First-principles data

Calculations on Hf on Ga's site next to a vacancy of Ga in beta-Ga2O3 [C2/m] (in its lowest form at each charge) with DD-r2SCAN (remark: not checked against measurements) yield a defect relaxation volume in charge state -2 at EF = E_VBM of 8.8 Å^3, a relaxation volume in charge state -2 with the Fermi level at the conduction band minimum of -5.5 Å^3, a strain derivative of the defect formation energy, dE_f/dε, for biaxial tension in the (001) plane, q = -2, EF at the VBM of -76 meV/% and a dE_f/dε (uniaxial stress ∥ [100], tensile ε > 0, q = -2, EF = E_VBM) of -93 meV/%. With HSE06+D3(BJ)//r2SCAN+rVV10, we obtain for Mn_6/β-Si3N4(10-10), NH2 density 4.5 nm⁻², NH density 4.5 nm⁻² (lowest-energy geometry found, no chemical reaction with the support) (remark: the same calculation in r2SCAN+rVV10 missed its lab check; includes a change of depth between the clusters; its magnetic state differs between methods) a fragmentation energy, N → 4 + 2 atoms, both fragments adsorbed of 1.93 eV. With r2SCAN ΔSCF on r2SCAN+rVV10 geometries, we obtain for a surface O atom (bonded to Hf, and to Si of the adsorbate; 0.2 Å above the adsorbate-free surface's top heavy atom) beside reacted SiBr4 (split into Br3Si (on O) and Br (on Hf)) on OH-terminated amorphous HfO2 (6.7 OH nm⁻²) (surface coverage 0.84 nm⁻²) (remark: its lab check passed, but had no case like this; one small patch, and a learned potential made the glass; other products may be lower) an O 1s core-level binding energy (CLBE, from the surface's pre-adsorption vacuum level, aligned to one measured peak) of 535.23 eV, an O 1s binding energy shift relative to the substrate peak of 0.88 eV, an initial-state contribution to the O 1s core-level shift relative to the substrate peak of 0.17 eV and a ΔBE_final(O 1s) vs. substrate peak of 0.71 eV. With r2SCAN+rVV10, we obtain for an isolated slab with 8 metal-atom layers built from bulk antipolar Pbca Hf0.5Zr0.5O2 in the (011) orientation (indexed using lattice parameters 10.0, 5.2 and 5.1 Å, alternating planes of hafnium and zirconium, uptake of 6 H2O per 73 Å² cell on each face) (remark: not checked against measurements; some molecules are loosely bound and turn easily; sensitive to the arrangement of H) an average bond length of 1-fold cation-coordinated H2O at the termination with the lower vacuum level of 2.30 Å and an average H2O Bader charge on the termination with the lower vacuum level (species bound to 1 cation) of 0.01 e. With HSE06, we obtain for Ni on Zn's site in zinc-blende ZnS [F-43m] (remark: this method missed its lab check on levels) a ZPL (h⁺ capture at q = -1) of 2.29 eV, a relaxation energy for hole capture in charge state -1 of 0.27 eV, a mean phonon energy of the q → q + 1 hole-capture transition with q = -1 of 28 meV, a HR factor S, lower limit (h⁺ capture, charge state -1) of 9.4, a classical barrier for nonradiative hole capture in charge state -1 of 3.84 eV and a peak emission energy Eem for hole capture at charge -1 (if radiative) of 2.02 eV. Calculations on HfS2 in space group P-3m1 doped to 1.7×10²¹ cm⁻³ with Cl on the S sublattice (5.56% of sites) (layered bulk, periodic dopants (q = 0), undoped r2SCAN+rVV10 cell, w/o SOC) with TASK on r2SCAN+rVV10 geometries (remark: not checked against measurements) yield a rigid-band EF − E_CBM of the pure host at equal electron concentration of 0.189 eV and a rigid-band DOS at EF of the host at the same n-type carrier concentration of 1.6e+22 per eV per cm³. Calculations on amorphous Ni50Ta50 with one Ni atom replaced by Pd (sample mean, one value per site) with r2SCAN (remark: not checked against measurements; a learned potential made the glass; only 2 sites gave a value) yield a substitutional energy with respect to bulk palladium and bulk nickel of 0.22 eV. With ωB97X-D3(BJ), we obtain for the reactant complex of the gas-phase ligand exchange Rh(EtCp)(CO)2 + AlH3 → RhH(CO)2 + AlH2(EtCp) (in the singlet electronic state) a r(Rh–C) of the scissile bond of 2.20 Å, a Rh-C Mayer bond order (bond broken by the reaction) of 1.84, a r(Al–H) of the scissile bond of 1.61 Å, an Al-H Mayer bond order (bond broken by the reaction) of 0.92, a r(Rh–H) for the bond made in the reaction of 3.33 Å and a Rh-H Mayer bond order (bond formed by the reaction) of 0.02. Calculations on a surface Ti atom (bonded to 8 Si, and to N of the adsorbate; 0.2 Å above the adsorbate-free surface's top heavy atom; one of 2 alike) beside intact adsorbed ZrCp(NMe2)3 on clean C54-TiSi2(001) (surface coverage 0.64 nm⁻²) with r2SCAN ΔSCF on r2SCAN+rVV10 geometries (remark: its lab check passed, but had no case like this; the thin slab distorts; the surface is metastable, as it has a lower form; at best metastable, as a reacted form is lower) yield a Ti 2p3/2 binding energy shift relative to the substrate peak of 0.79 eV, an initial-state contribution to the Ti 2p3/2 core-level shift relative to the substrate peak of 1.13 eV and a ΔBE_final(Ti 2p3/2) vs. substrate peak of -0.34 eV. With HSE06 on r2SCAN geometries, we obtain for an O atom (bonded to 2 In and 2 Ga; 3.30 Å from the defect) at interstitial H (charge +1; as a hydroxyl; nearest metals Ga at 2.5 Å, In at 2.6 Å, In at 2.9 Å, In at 3.0 Å and In at 3.1 Å) in amorphous In-Ga oxide (In:Ga = 3:1) (remark: such values missed their lab check; a learned potential made the glass) a C_Q(¹⁷O) of -3.70 MHz. Calculations on an O atom (bonded to 1 In, 1 Ga and 1 Zn; 3.54 Å from the defect) at an O vacancy (charge 0; the missing O was bonded to 1 In and 2 Zn; nearest metals Zn at 1.6 Å, Zn at 1.7 Å, In at 1.8 Å, Zn at 2.8 Å and In at 3.0 Å) in a-In–Ga–Zn–O with cation ratio In:Ga:Zn = 1:1:4 with HSE06 on r2SCAN geometries (remark: such values missed their lab check; a learned potential made the glass) yield a C_Q(¹⁷O) of 4.87 MHz. With r2SCAN+rVV10, we obtain for Hf0.25Zr0.75O2 (polar orthorhombic Pca2₁) doped with Ba on 3.12% of the cation sublattice and charge-balanced by vacancies on 1.56% of O sites (zero external stress, random alloy modelled by one Zr24Hf7BaO63 SQS) a volume per cation site of 34.03 Å^3 and an average anion off-centering along the polar direction, relative to the fluorite sites of 0.290 Å. With transition-state theory with Eckart tunneling on ωB97M-V//ωB97X-D3(BJ), we obtain for the ligand-exchange pathway from TiBr4 + GeH4 to TiHBr3 + GeH3Br in the gas phase (remark: not checked against measurements) a log₁₀ of the rate coefficient in cm³ molecule⁻¹ s⁻¹ at 100 °C in the high-pressure limit of -32.1, a log₁₀ of the rate coefficient in cm³ molecule⁻¹ s⁻¹ at 200 °C in the high-pressure limit of -27.9, a log₁₀ of the rate coefficient in cm³ molecule⁻¹ s⁻¹ at 300 °C in the high-pressure limit of -25.2 and a log₁₀ of the rate coefficient in cm³ molecule⁻¹ s⁻¹ at 400 °C in the high-pressure limit of -23.3. With rev-vdW-DF2//r2SCAN+rVV10, we obtain for the reaction SiH3CH3(g) → SiH2CH3* + H* (dissociative adsorption) at the two atoms of one dimer (bare Si and bare Si) on biaxially strained (+1.5%) clean Si(001)-(2×1) (2.44 nm² surface cell) (remark: not checked against measurements) a reactant adsorption energy (negative if bound) of -0.60 eV. Calculations on an O atom (bonded to 1 In and 3 Ga at 1.84 to 2.38 Å) in amorphous InGaO_x (In/Ga = 1/2) (quenched sample no. 8, free of defects) with r2SCAN with semicore states (remark: such values missed their lab check; a learned potential made the glass) yield a C_Q(¹⁷O) of 3.14 MHz. Calculations on Cr migration by the vacancy mechanism in W2C [P-31m] (on W's site, paired with a vacancy of W) with RPBE on r2SCAN geometries (remark: not checked against measurements) yield an impurity–vacancy binding energy (positive if attractive) of 0.12 eV. Calculations on a C atom (bonded to 3 H and N; one of 10 alike) of intact adsorbed Ta(NMe2)5 on OH-terminated amorphous Al2O3 (7.2 OH nm⁻²) (surface coverage 0.45 nm⁻²) with r2SCAN ΔSCF on r2SCAN+rVV10 geometries (remark: its lab check passed, but had no case like this; one small patch, and a learned potential made the glass; the surface is metastable, as it has a lower form; partly dissociated, with a bond stretched by over 18%; at best metastable, as a reacted form is lower; a bond of the surface opens) yield a C 1s core-level binding energy (CLBE, from the surface's pre-adsorption vacuum level, aligned to one measured peak) of 290.30 eV. Calculations on F⁻/NH4⁺ attack on the Si–O bond of Si(NH2)2(OH)–OSiH3 (SiON cluster model) in water (with 3 extra water molecules treated explicitly, 1 mol L⁻¹ preassembled etchant, via an associative pathway) with ωB97M-V/SMD//B3LYP-D4 (remark: this method missed its lab check) yield an electronic energy of INT3 (adduct) relative to the separated reactants of -114.4 kJ/mol, a ΔEel(separated reactants → TS4, Si–O scission) of -35.3 kJ/mol and a ΔE_elec of the product complex vs. separated reactants of -68.7 kJ/mol. With RPBE//rev-vdW-DF2, we obtain for MoO2Br2* dissociation to MoO2Br* + Br* on the (112) face of Si-terminated tetragonal MoSi2 carrying 4.0 N(CH3)2 per nm² (surface cell area 1.24 nm²) (remark: the saddle has no imaginary mode on a rigid slab; the surface itself rearranges) a ΔΔE_TS (covered − clean, each vs. gas phase) of 1.79 eV. With r2SCAN+rVV10, we obtain for polar orthorhombic (Pca21) HfO2 with Se on 6.25% of the anion sites (stress-free, Hf32O60Se4 cell, single domain, axis 1 the long one and 3 along the polarization as counted from fluorite) (remark: not checked against measurements) an elastic modulus C11 of 348 GPa, an elastic modulus C22 of 314 GPa, an elastic modulus C33 of 323 GPa, an elastic modulus C23 of 134 GPa, an elastic modulus C13 of 110 GPa and an elastic modulus C12 of 189 GPa. With r2SCAN, we obtain for an O atom (bonded to 2 In and 1 Ga; 3.17 Å from the defect) at an O vacancy (charge +2; the missing O was bonded to 1 In and 2 Ga; nearest metals Ga at 2.2 Å, In at 2.2 Å, Ga at 2.8 Å, Zn at 3.0 Å and In at 3.1 Å) in a-In–Ga–Zn–O with cation ratio In:Ga:Zn = 2:3:1 (remark: such values missed their lab check; a learned potential made the glass) a C_Q(¹⁷O) of 5.26 MHz and an electric field gradient asymmetry parameter of 0.21. Calculations on a near-interface O vacancy with added NH, for a-Al2O3 on a-SiO2 (a-Al2O3 side of interface 1, d = 0.6 Å) with r2SCAN (remark: one site in one model; the glass itself may hold the carrier; the same calculation in HSE06 missed its lab check) yield an Et − Ev (+1/0), a-Al2O3 of 0.45 eV. With r2SCAN ΔSCF on r2SCAN+rVV10 geometries, we obtain for a Si atom (in a molecule with no bond to the surface; bonded to F and 3 C) of intact adsorbed SiMe3F on OH-terminated amorphous SiO2 (4.1 OH nm⁻²) (surface coverage 0.69 nm⁻²) (remark: not checked against measurements; one small patch, and a learned potential made the glass; the surface is metastable, as it has a lower form) a core-level Si 2p3/2 binding-energy shift (relative to Si bonded to F and 3 C in gaseous SiMe3F) of -0.46 eV, an initial-state part of the Si 2p3/2 shift (relative to Si bonded to F and 3 C in gaseous SiMe3F) of 0.31 eV and a final-state (screening) part of the Si 2p3/2 shift (relative to Si bonded to F and 3 C in gaseous SiMe3F) of -0.77 eV. Calculations on a W-site Nb next to a Se-site P in an unsupported 2H-WSe2 monolayer with r2SCAN+rVV10 (remark: depends on the cell's size; such values missed their lab check) yield a (0/−) charge transition level above the VBM of 0.48 eV, a (0/−) charge transition level below the CBM of 1.22 eV and a defect level ε(0/-1) with respect to the vacuum level of -4.86 eV. With PBE0-D3(BJ)/SMD//B3LYP-D4, we obtain for H3O⁺-assisted Si–N scission of Si(OSiH3)3-NHSiH3 (SiON cluster model) by H3PO4 in water (with 3 extra water molecules treated explicitly, 1 mol L⁻¹ preassembled etchant, via an associative pathway) (remark: this method missed its lab check) a free energy of the pre-reaction complex with respect to the isolated reactants at 25 °C of 28.4 kJ/mol, a Gibbs free energy of the first transition state (Si-O bond formation) relative to the separated reactants at 25 °C of 43.7 kJ/mol, a ΔG(separated reactants → intermediate adduct) at 25 °C of 11.6 kJ/mol, a free energy of the second transition state (Si–N bond breaking) relative to the isolated reactants at 25 °C of 24.7 kJ/mol and a ΔG(separated reactants → product complex) at 25 °C of -38.6 kJ/mol. Calculations on the gas-phase dissociative electron attachment e⁻ + InMe(NEt2) → InMe⁻ + NEt2 with CCSD(T)//ωB97X-D3(BJ) (remark: not checked against measurements) yield a thermodynamic energy threshold E_thr at 0 K of 0.94 eV. Calculations on the ReF6 + SiH2Cl2 → ReHF5 + SiHCl2F TS (ligand exchange, gas phase) (S = 1/2 pathway) with ωB97X-D3(BJ) yield a length of the forming Si–F bond of 2.21 Å and a Mayer bond order of the incipient Si···F bond of 0.24. With transition-state theory on RPBE with PBEsol's prefactor, we obtain for a single hafnium adatom at the B-type step edge, with its triangular microfacet, on rhodium (111) (remark: the same calculation in r2SCAN+rVV10 missed its lab check on barriers) a Γ_hop per path on the terrace at 25 °C of 1.9e+07 s⁻¹, a Γ_hop per path on the terrace at 100 °C of 1.9e+08 s⁻¹, a Γ_hop per path on the terrace at 250 °C of 2.6e+09 s⁻¹ and a Γ_hop per path on the terrace at 400 °C of 1.1e+10 s⁻¹. Calculations on a Zn atom (bonded to 4 O at 1.92 to 2.06 Å) in amorphous Ga-Zn oxide (Ga:Zn = 5:1) (defect-free, quenched sample 3) with LAK on r2SCAN geometries (remark: such values missed their lab check; a learned potential made the glass) yield a ⁶⁷Zn quadrupolar coupling constant C_Q of -13.2 MHz. With harmonic transition-state theory on optB88-vdW//rev-vdW-DF2, we obtain for HF* + * → F* + H* on Ir(100), with * a surface site (remark: the same calculation in rev-vdW-DF2 missed its lab check on barriers) a log10(k1/s⁻¹), forward step, T = 200 °C of 7.0, a log10(k1/s⁻¹), forward step, T = 300 °C of 7.6, a log10(k1/s⁻¹), forward step, T = 400 °C of 8.0, a log10 of the reverse rate constant in s⁻¹ at 300 °C, per site at unit coverages of 5.6 and a log10 of the fraction of gas-phase collisions with the surface that lead to reaction at 300 °C of -3.5. With PBEsol ΔSCF on r2SCAN+rVV10 geometries, we obtain for a Si atom (in ClH2OSi; bonded to H, O and Cl, and to O of the surface) of the adsorbed product of the step O-SiHCl2* + H2O → O-SiHCl(OH)* + HCl (earlier: SiHCl3 binds at O-H and loses Cl as HCl) on amorphous InGaZnO4 with 6.9 OH per nm² (coverage 0.86 per nm²) (remark: not checked against measurements; one small patch, and a learned potential made the glass; the surface is metastable, as it has a lower form; the product may have lower forms) a Si 2p3/2 core-electron binding energy shift (ΔCEBE) from Si attached to H and 3 Cl in gaseous SiHCl3 of -2.74 eV. Calculations on Mo on Ta's site in Aurivillius-phase SrBi2Ta2O9 [Cmc21] with r2SCAN (remark: the spin is unsure) yield a number of unpaired electrons (q = +1) of 0.0, a number of unpaired electrons (q = 0) of 1, a number of unpaired electrons (q = -1) of 0.0 and an on-site magnetic moment of Mo in the 0 charge state, integrated over the PAW sphere of 0.75 μ_B.